Calculated properties

According to r²SCAN, Pt12Ag3Sn (P4/mmm) has a density of states within about 0.4 eV of the Fermi level of 0.775 states/eV per atom.

At the PET-OMAD-S (machine-learned potential) level, orthorhombic RuAl2 (Fddd) (-1% (001) biaxial strain) shows an energy relative to the unstrained cell of 2.977 meV/atom and a mean in-plane stress, positive in tension of -3.537 GPa.

At the rev-vdW-DF2 level, orthorhombic stannous oxide (Pmn2_1) (+3.6% [001]/[010] shear strain) shows a hole mass (harmonic mean over directions) of 0.882 m_e, an energy relative to the unstrained cell of 1.004 meV/atom and a shear stress of 0.465 GPa.

According to LDA, tetragonal Pt4CoAl5 (P4/mmm) (remark: doubtful: the run may have ended in a false, metastable or unconverged electronic or spin state) has a net moment of 0.04 μB per atom.